Computed values

the gas-phase protolysis Ta(CH3)3ClF + HF → Ta(CH3)3F2 + HCl
functional: r²SCAN-D4//ωB97X-D3(BJ)
remark: the same calculation in ωB97M-V missed its lab check on transition metals' reaction enthalpies
enthalpy change of the reaction at 298 K: -38.6 kJ/mol

elementary step TiBr4(ads) + Al(ads) → TiBr3(ads) + AlBr(ads) on Al-terminated Al3Ti(110) at a precoverage of 17.1 Al nm⁻², cell cross-section 1.4 nm^2
functional: harmonic transition-state theory on rev-vdW-DF2
remark: this method missed its lab check on clean surfaces' barriers; the surface itself rearranges; the layer rearranges into a higher form than its reference, and a lower one may exist; the path may rise further; only an estimate, as no saddle converged; may be too fast, as any rise to the separated fragments isn't counted
base-10 logarithm of the per-site forward rate constant in s⁻¹ at 200 °C and unit coverages: 10.1
base-10 logarithm of the per-site forward rate constant in s⁻¹ at 300 °C and unit coverages: 10.5
base-10 logarithm of the per-site forward rate constant in s⁻¹ at 400 °C and unit coverages: 10.8

OH⁻-mediated Si–O bond scission in aqueous SiF3-OGa(OH)2(H2O) (a molecular model of gallium silicate), 3 extra explicit H2O, [etchant] = 1 M, associative pathway
functional: r²SCAN-D4/SMD//B3LYP-D4
remark: this method missed its lab check; includes the metal's uptake of water; the metal may hold too few waters; forms with a further bridge, which can be much lower, were left out
Gibbs energy ΔG at 25 °C of the third intermediate (an adduct) referenced to infinitely separated reactants: -75.1 kJ/mol
relative Gibbs energy of the post-reaction complex (25 °C, separated reactants as zero): -74.7 kJ/mol

perovskite BaZrO3 with 1 Sc for Zr and 1 F for O in 8 formula units, lowest arrangement found, stress-free, space group Pm
functional: r²SCAN+rVV10
remark: not checked against measurements; its symmetry isn't settled
largest deviation of O from its ideal lattice site: 0.15 angstrom
largest deviation of F from its ideal lattice site: 0.09 angstrom

hafnium zirconate (HfZrO4) (space group Pc, no. 7), H interstitial next to F substituting for O, O position, neighbour shell 1 Hf + 2 Zr averaging 2.11 Å, spin moment 1 μB at q = +1, 0 μB at q = 0, metastable at q = +1
functional: HISS
remark: one charge is never the lowest (negative U); the host also self-traps holes; such barriers missed their lab check, and real ones can be far lower
classical hole trapping barrier from configuration-coordinate potential energy curves, defect charge 0 before capture: 0.13 eV
activation barrier for capture of a hole at charge 0, Marcus model: 0.04 eV

amorphous indium gallium zinc oxide with an atomic ratio of In:Ga:Zn = 1:1:2, metal with a share of the trapped electrons at interstitial H (charge -1; with two electrons trapped on metals)
functional: r²SCAN ΔSCF
remark: not checked against measurements; a learned potential made the glass; some sites may ionize in a larger cell; some sites aren't minima in HSE06; most sites include a lasting rearrangement of the glass; most sites are probably less stable than at charge +1
1-standard-deviation spread of the Ga 2p XPS chemical shift over the 8 sites at which that atom is gallium: 0.10 eV

elementary step CH3OH(ad) → CH3O(ad) + H(ad) on acac-modified Rh(111) (ligand density 1.3 nm⁻²), 1.57 nm² cell, acac: acetylacetonate
functional: rev-vdW-DF2
remark: this method missed its lab check on clean surfaces' barriers; any barrier to entering the layer is left out
ETS − E(gas-phase reactant): 0.09 eV

cubic RuTi intermetallic (space group Pm-3m, no. 221), diffusion of interstitial N
functional: r²SCAN+rVV10 on rescaled r²SCAN geometries
remark: not checked against measurements
3D migration energy barrier Em without zero-point correction: 2.03 eV
3D diffusion barrier with r2SCAN zero-point correction: 2.01 eV

ZnF2(110) slab with one more ZnF2 unit, reaction Zn(OCH3)* + F* → ZnF(OCH3)(g) at the added Zn atom (originally bonded to 5 F), 1.65 nm^2 surface supercell
functional: r²SCAN+rVV10
remark: not checked against measurements
E_des of the etch product: 2.84 eV

tetragonal (P42/nmc) ZrO2 with V on 3.12% of the cation sites and N on 1.56% of the anion sites, stress-free, one quasi-random Zr31VO63N cell
functional: hybrid DFT (HSE06)
remark: not checked against measurements
shortest cell edge in the pseudocubic setting: 5.072 angstrom
intermediate pseudocubic lattice parameter: 5.072 angstrom
length of the longest pseudocubic cell edge: 5.203 angstrom

sinoite (disilicon dinitride oxide), Al substituting for Si next to Al substituting for Si, energetically preferred configuration in each charge state
functional: HSEsol
remark: not checked against measurements
Ω_rel for q = +1 with EF at the valence-band maximum: 10.5 Å³
relaxation volume of the defect with charge +1, electron chemical potential at the CBM: 20.0 Å³

an O vacancy with 2 N in place of 2 O beside it near the interface of amorphous Al2O3 on amorphous InGaZnO4, 1.2 Å into the amorphous Al2O3 from interface 1
functional: TASK
remark: one site in one model; a metastable level in HSE06; the defect moves or rebonds away from this site; includes a wider rearrangement of the stack; an unsure charge correction; the same calculation in HSE06 missed its lab check
trap energy ET − EV for the +4/+3 transition, with respect to the a-InGaZnO4 valence band: 1.14 eV

adsorbed Mn monomer on clean NiSi(010) (Miller indices referred to the Pnma cell with shortest edge b)
functional: transition-state theory on r²SCAN+rVV10
remark: this method missed its lab check on barriers; the thin slab distorts; the surface is metastable, as it has a lower form
hopping rate per path in the easiest direction at 25 °C: 0.066 s⁻¹
hopping rate per path in the easiest direction at 100 °C: 39 s⁻¹
hopping rate per path in the easiest direction at 250 °C: 56000 s⁻¹
hopping rate per path in the easiest direction at 400 °C: 3.2e+06 s⁻¹

beta-gallia (space group C2/m, no. 12), Ti substituting for Ga next to Si substituting for Ga, charge +1, spin 1/2, on the Ga site with 4 O at a mean 1.84 Å and the Ga site with 6 O at a mean 2.00 Å, about Cs symmetry, nucleus: Si with 4 O at 1.64 to 1.65 Å, part of the defect, 3.31 Å from the atom with the most spin
functional: PBEsol on HSE06 geometries
∫(ρ↑ − ρ↓) dV over the atom's Voronoi cell: 0.001 electrons

baddeleyite-type hafnium dioxide, N interstitial next to Si substituting for Hf, charge +2, spin 1/2, about C1 symmetry, nucleus: Hf with 7 O at 2.01 to 2.31 Å, 3.18 Å from the atom with the most spin
functional: PBEsol on HSE06 geometries
∫(ρ↑ − ρ↓) dV over the atom's Voronoi cell: 0.015 electrons

aqueous acid attack by H3O⁺ on cluster-modeled SiO2 (SiF3-OSi(OH)3) with hydrolytic Si-O bond rupture, 6 extra explicit H2O, [etchant] = 1 M, associative pathway
functional: ωB97M-V/SMD//B3LYP-D4
remark: this method missed its lab check; probably too high, as the hydronium must stay beside the bond
gas-phase electronic component of the free-energy barrier at 25 °C: 62.5 kJ/mol
continuum solvation contribution to ΔG‡ at 25 °C: -85.7 kJ/mol
zero-point component ΔE_ZPE of the Gibbs activation energy at 25 °C: 5.7 kJ/mol
thermal enthalpy contribution to the Gibbs free energy of activation at 25 °C: -5.7 kJ/mol
entropy term (-TΔS) of the free energy barrier at 25 °C: 68.4 kJ/mol

[WO(C2HO4)(C2O4)2(H2O)]⁻ dissolved in water, pentagonal bipyramidal, singlet, ligand bound by 5 carboxyl O, protonated at carboxyl O; ligand, in any protonation state: oxalate
functional: B3LYP-D4/C-PCM with no outer waters
shortest W–O bond distance to the ligand's carboxyl O: 2.036 angstrom
largest distance from W to a coordinated carboxyl O atom: 2.118 angstrom
W–O distance (terminal oxo): 1.701 angstrom
length of the W–O(aqua) bond: 2.157 angstrom

a-InZnO (In:Zn = 1:5), O atom (bonded to 4 Zn; 2.76 Å from the defect) at an O vacancy holding one H (charge -1; as H on metal; the missing O was bonded to 2 In and 2 Zn; nearest metals Zn at 1.8 Å, Zn at 2.0 Å, In at 2.3 Å, In at 2.7 Å and Zn at 3.4 Å)
functional: DFT (r2SCAN)
remark: not checked against measurements; a learned potential made the glass; it may ionize in a larger cell; metals trap two of the electrons, and in HSE06 such forms are almost never as stable as charge +1; without the cell's charged background, about 0.2 eV higher per unit of positive charge; with the core hole its sign may differ
initial-state O 1s binding energy relative to the average for oxygen in the defect-free film: -0.35 eV
initial-state chemical shift of the O 1s XPS binding energy from the same atom's defect-free value: -0.01 eV

clean (111)B surface of GaAs with 2×2 reconstruction, reaction Ga(C2H5)3(g) → Ga(C2H5)2* + C2H5* (dissociative adsorption) at two atoms of one trimer (bare As and bare As), periodic surface cell, 1.66 nm²
functional: HSE06-D3(BJ)//r²SCAN+rVV10
remark: not checked against measurements; other bonds change too
overall reaction energy, from the separated reactants to the product: -0.46 eV

a-InGaO (In:Ga = 1:2), Ga atom (bonded to 4 O at 1.80 to 1.91 Å) (the highest in coupling of 3 such), sample 7, generated by quenching, no defect introduced
functional: r²SCAN with semicore states
remark: such values missed their lab check; a learned potential made the glass
⁷¹Ga quadrupolar coupling constant C_Q: 18.2 MHz

O_i close to the Si(001)–HfSiO4 boundary, 0.8 Å into the amorphous HfSiO4 from interface 2, the lower (001) face of Si against HfSiO4, bonded to 2 Hf at charge 0, bonded to 1 Hf + 1 Si at charge -2, Fermi level at the VBM of Si, against O2 molecules
functional: hybrid DFT (HSE06)
remark: one site in one model; the defect moves or rebonds away from this site; its depth differs with its charge; not checked against measurements
formation energy of the -2 charge state: -1.36 eV

hexagonal 2H-MoTe2 (P63/mmc) with Mo sites 2% occupied by Nb (2.6×10²⁰ dopants/cm³), ordered uncharged dopants in a bulk layered crystal, r2SCAN+rVV10-optimized lattice of the undoped material, spin-orbit effects ignored
functional: r²SCAN on r²SCAN+rVV10 geometries
remark: the same calculation in HSE06 missed its lab check
optical effective mass of the undoped host at the same hole concentration in the rigid-band approximation: 1.30 mₑ
unscreened plasma frequency ħω_p (rigid-band model of the undoped host, same hole density): 0.524 eV

F-for-OH exchanged Si(111) (5.2 per nm²) starting from one OH on every top Si, 1.15 nm^2 surface supercell
functional: r²SCAN+rVV10
remark: from a provisional projection
mean ICOHP for F-Si pairs where the added F binds to 1 Si: -8.01 eV
average covalent bond order ICOBI between F and Si for newly added F bonded to 1 Si: 0.66

monoclinic YAl3N4 (yttrium aluminum nitride) (space group Cm, no. 8), Re substituting for Y, chemically ordered alloy
functional: DD-RSH-CAM
remark: spin-orbit coupling matters here, and is left out; less sure for a partly filled d or f shell; a charge may not be stable
(0/2−) transition level above the valence band: 3.97 eV
(0/2−) transition level below the conduction band: 0.29 eV

protolytic elimination of HCl from GeCl4 + (CH3)3CNH2 to form GeCl3NHC(CH3)3 in the gas phase
functional: PBE0-D3(BJ)//ωB97X-D3(BJ)
enthalpy change of the reaction at 298 K: 31.2 kJ/mol

clean wz-ZnO(10-10) surface, ordered monolayer of the alcohol C10H5F17O (R-OH → RO* + H*, R = 1H,1H,2H,2H-perfluorodecyl, H* on a surface anion), molecular coverage 2.39 nm⁻², 2 per periodic cell
functional: r²SCAN+rVV10 on rev-vdW-DF2 geometries
remark: not checked against measurements; protons moved, so the layer isn't quite the equation's product
energy of reaction per attached molecule starting from the unfunctionalised substrate and the gas (negative if downhill): -2.24 eV

amorphous InGaZnO4 of low density (4.75 g/cm³), O atom (of those within 4 Å) whose 1s level changes most at an O vacancy (charge 0)
functional: r²SCAN with half a core hole
remark: such values missed their lab check; a learned potential made the glass; some sites aren't minima in HSE06; some sites include a lasting rearrangement of the glass
standard deviation (1σ) of the O K-edge absorption centroid shift over 32 sites: 0.21 eV
O K-edge XAS center-of-mass shift vs. the same atom with no defect (avg. of the 5 sites with 2 O–In and 1 O–Ga bonds): 0.06 eV
O K-edge XAS center-of-mass shift vs. the same atom with no defect (avg. of the 5 sites with 2 O–In and 1 O–Zn bonds): -0.01 eV
averaged shift in the mean absorption energy of the O K edge relative to the same atom without the defect, 6 sites bonded to 1 In, 1 Ga and 1 Zn: -0.15 eV

Ta(CH3)2(NH3)Cl2* dissociation to Ta(CH3)2(NH2)Cl2* + H* over ε-TaN(10-11) with N termination
functional: rev-vdW-DF2
remark: this method puts whole depositions too far uphill; a bond is so stretched that an adsorbate may be little more than its pieces
reaction energy at infinite separation of the adsorbed species: -1.37 eV

N_O near the SiO2/GaN heterointerface on the polar faces, interface 1 between GaN (Ga face, (0001)) and amorphous SiO2, 0.7 Å into the SiO2, mixed site with 2 Ga and 1 Si neighbours
functional: HISS
remark: one site in one model; shallow levels aren't counted
energetically favoured charge state with EF at the top of the GaN valence band: 1 e
q(EF = E_CBM), GaN: -1 e

a-GaZnO (Ga:Zn = 5:1), Ga atom (bonded to 4 O; 2.82 Å from the defect) at interstitial H (charge -1; as H on metal; nearest metals Zn at 1.6 Å, Ga at 1.8 Å, Ga at 2.7 Å, Ga at 2.8 Å and Ga at 2.8 Å)
functional: HSE06 on r²SCAN geometries
remark: such values missed their lab check; a learned potential made the glass; usually not the lowest form at this charge
⁷¹Ga quadrupolar coupling constant C_Q: 11.3 MHz

zircon-type ZrSiO4, Re substituting for Zr
functional: DFT (r2SCAN)
nearest-neighbour Re–O distance, charge state +3: 1.95 angstrom
Re dopant offset from the lattice site at q = +3: 0.01 angstrom
nearest-neighbour Re–O distance, charge state +2: 2.02 angstrom
Re dopant offset from the lattice site at q = +2: 0.01 angstrom
nearest-neighbour Re–O distance, charge state 0: 2.04 angstrom
Re dopant offset from the lattice site at q = 0: 0.33 angstrom

aqueous conversion of [Ga(C3H4N2)2(OH)(H2O)3]²⁺ (octahedral, singlet, ligand bound by 2 ring N, protonated at ring N ×2) to [Ga(C3H4N2)2(OH)(H2O)]²⁺ (tetrahedral, singlet, ligand bound by 2 ring N, protonated at ring N ×2), balanced by liquid water; ligand, in any protonation state: imidazole
functional: r²SCAN-D4/SMD//B3LYP-D4 with no outer waters
remark: not checked against measurements
standard free energy change ΔG° at 25 °C: 18.8 kJ/mol